First-principles data

a 4-atom Zn cluster on hydroxylated monoclinic HfO2(-111), with 2.3 terminal OH and 2.3 bridging OH per nm² (lowest form found, unreacted with the surface) was studied in r²SCAN+rVV10 (remark: this method missed its lab check), where its Eb = [n E_adatom/slab − E_cluster/slab − (n − 1) E_slab]/n equals 0.20 eV, its energy to remove one atom from the cluster as an isolated adatom equals 0.56 eV, its energy per atom above the bulk-metal reference equals 1.01 eV, its E_bind per atom, free-atom reference (positive = stable) equals 0.67 eV and its dissociation energy into adsorbed 2-atom and 2-atom clusters equals 0.61 eV.
Mn transport along the (112̄1)/[11̄00] symmetric tilt grain boundary in hexagonal close-packed Ru was studied in DFT-r2SCAN (remark: this method missed its lab check), where its relative energy of substitutional Mn, referenced to the most stable Mn state there equals 0.00 eV and its E(Mn_Ru + V_Ru pair) − E(most stable Mn state there) equals 1.81 eV.
Within r²SCAN+rVV10//rev-vdW-DF2, SiH₃Cl* → SiH₂Cl* + H* on O-precovered, Si-terminated tetragonal WSi₂(112) (12.9 O/nm²) (A = 1.24 nm²) (remark: the same calculation in rev-vdW-DF2 missed its lab check on clean surfaces' barriers; the surface itself rearranges; may include a further rebuilding of the surface) is found to have a reverse activation energy relative to the separately adsorbed products of 1.50 eV and a transition-state energy referenced to the vapor-phase reactant of 0.70 eV.
a free-standing brookite TiO₂(001) slab with 6 cation layers (nitrogen incorporated at both surfaces, 1 × (2 N replacing 3 O) per side in each 50 Å² surface cell, axes of the 9.2 × 5.4 × 5.1 Å cell) was studied in one-shot HSE06 on r²SCAN+rVV10 orbitals and geometries (remark: this method missed its lab check; the k-mesh can miss a band edge), where its ionisation energy I from bulk Ev (mean of top and bottom faces) equals 8.09 eV.
Within RPBE//rev-vdW-DF2, the elementary step CH₃OH* → CH₂OH* + H* on CH₂CHCH₂-covered Ir(111) with 2.9 preadsorbed CH₂CHCH₂ per nm² (A = 1.03 nm²) is found to have a reverse activation energy relative to the separately adsorbed products of 0.63 eV and a transition-state energy referenced to the vapor-phase reactant of 1.40 eV.
Within harmonic transition-state theory on r²SCAN+rVV10//rev-vdW-DF2, the reaction RhCl3* → RhCl2* + Cl* on Al/Rh-terminated RhAl(110) precovered with 3.0 CH3CH(CH2)CH3 per nm² (1.01 nm² cell) (remark: the same calculation in rev-vdW-DF2 missed its lab check on clean surfaces' barriers; the layer rearranges into a higher form than its reference, and a lower one may exist; may be too fast, as any rise to the separated fragments isn't counted) is found to have a log₁₀ of the reaction probability per gas-surface collision at 300 °C, without blocking by the layer of 0.0.
Within DD-RSH-CAM, the chromium interstitial in trigonal YOF (remark: a lower state may be missing; this method missed its lab check on levels) is found to have a zero-phonon line energy E_ZPL for capture of an electron by the defect with charge +3 of 5.17 eV, a Franck-Condon shift dFC for capture of an electron by a center of charge +3 of 2.87 eV, an emission peak energy for radiative electron capture in charge state +3 of 2.29 eV and a free-to-bound emission linewidth at room temperature (electron capture in charge state +3) of 1.04 eV.
Within DFT-r2SCAN, vanadium (V, which isn't a vacancy) on Mg's site in MgAl2O4 spinel (Fd-3m) is found to have an on-site magnetic moment of V in the +1 charge state, integrated over the PAW sphere of 1.84 Bohr magnetons, an on-site magnetic moment of V in the 0 charge state, integrated over the PAW sphere of 2.58 Bohr magnetons and an on-site magnetic moment of V in the -1 charge state, integrated over the PAW sphere of 2.98 Bohr magnetons.
Zinc substituting for aluminum in 2H-AlN (charge +1, spin 1, about Cs symmetry, nucleus: Al with 4 N at 1.87 to 1.93 Å, 1.93 Å from the atom with the most spin) was studied in r²SCAN on HSE06 geometries (remark: the isotropic part lacks core polarization), where its ²⁷Al isotropic hyperfine coupling constant equals -9.31 MHz and its ²⁷Al anisotropic hyperfine constant b (A∥ = a + 2b) equals 0.65 MHz.
Within binary-encounter-Bethe (BEB) theory on G0W0 levels//ωB97X-D3(BJ), gaseous Ir(O2CH)2 (name: bis(formato)iridium) (remark: not checked against measurements) is found to have an electron-impact total ionization cross section (TICS) at 10 eV of 0.288 Å², an electron-impact total ionization cross section (TICS) at 12 eV of 1.05 Å², an electron-impact total ionization cross section (TICS) at 15 eV of 2.74 Å², an electron-impact total ionization cross section (TICS) at 20 eV of 5.89 Å², an electron-impact total ionization cross section (TICS) at 30 eV of 10.8 Å² and an electron-impact total ionization cross section (TICS) at 50 eV of 15.3 Å².
Magnesium substituting for silicon next to vanadium substituting for silicon in 4H-SiC (P6₃mc, hexagonal) (4H polytype, charge +1, spin 1, on the hexagonal site of Si and the quasi-cubic site of Si, about Cs symmetry, nucleus: V with 4 C at 1.82 to 1.97 Å, part of the defect, 3.82 Å from the atom with the most spin) was studied in DD-PBE0 on HSE06 geometries (remark: transition-metal guests' couplings missed their lab check), where its A_iso(⁵¹V) equals 2.42 MHz and its ⁵¹V anisotropic hyperfine coupling constant b (A∥ = A_iso + 2b) equals 0.53 MHz.
S migration by the interstitial mechanism in Si2N2O (Cmc21) (path: the lowest for long-range travel along one line, charge -2) was studied in DFT-r2SCAN (remark: not checked against measurements), where its lowest eigenvalue of the saddle-point elastic dipole tensor relative to the orientation-averaged ground state (positive for lattice expansion) equals -6.0 eV, its ΔP2 (ΔP1 ≤ ΔP2 ≤ ΔP3), principal values of the saddle-point elastic dipole minus the orientation-averaged ground-state dipole, positive = expansive equals 1.9 eV and its maximum eigenvalue of the elastic dipole difference P_saddle − ⟨Pgs⟩, with ⟨ ⟩ the average over orientations (positive = expansive) equals 5.0 eV.